Computed values

When Ba2ZnO2ClBr (I4mm, no. 107) is calculated with DFT-PBEsol, the total (electronic + ionic) dielectric constant is 13.0.

When SrMgSSe (R3m) is calculated with DFT-PBEsol, the total (electronic + ionic) dielectric constant is 14.0.

When BaSrV2O7 (C2) is calculated with DFT (r2SCAN), the total (electronic + ionic) dielectric constant is 9.5.

We ran DFT-PBEsol on Rb2K2SrCa3Sb4 (Fmm2, no. 42) and found that its total (electronic + ionic) dielectric constant is 13.5.